Calculated properties

Crystal; Space group; Theory; m*_h,a [m_e]; Hole effective mass along the b axis [m_e]; Hole mass parallel to the c-axis [m_e]
strontium gallate (SrGa₂O₄); Ama2, #40; DFT (r2SCAN); 1.1; 1.7; 5.1